According to HSE06 with independent particles, at long wavelengths, BaNd2MnSeS4 (space group C2/m, no. 12) has a HSE06 independent-particle birefringence in the long-wavelength limit of 0.012 and a static refractive index (HSE06, independent-particle approximation) of 2.50. At the HSE06 with independent particles, at long wavelengths level, Cs2AgF4 (space group Cmce) shows a HSE06 independent-particle birefringence in the long-wavelength limit of 0.044 and a static refractive index (HSE06, independent-particle approximation) of 1.66. At the HSE06 with independent particles, at long wavelengths level, NaLiMnTe2 (space group P3m1, no. 156) shows a HSE06 independent-particle birefringence in the long-wavelength limit of 0.035 and a static refractive index (HSE06, independent-particle approximation) of 2.33. At the HSE06 with independent particles, at long wavelengths level, BaLaFeO4 (space group I4mm) shows a HSE06 independent-particle birefringence in the long-wavelength limit of 0.037 and a static refractive index (HSE06, independent-particle approximation) of 2.09.